At the DFT (LDA) level, an ultrathin sheet of Ge2Sb2Se5 in P-3m1, trigonal (2 layers) shows a computed smallest direct gap of 0.264 eV.

According to HSE12s+SOC, a (10-10)-oriented surface of CdZn2Se3 in P31m, trigonal (12.2 Å film) has a computed smallest direct gap of 2.514 eV.

At the HSE12s level, an ultrathin sheet of Sc2CF2 in P-3m1, trigonal (2 layers) shows a computed smallest direct gap of 2.434 eV.

At the DFT-r2SCAN level, a (11-20)-oriented surface of ordered K0.8Na0.2At in R-3m, rhombohedral (10.0 Å film) shows a computed smallest direct gap of 3.382 eV.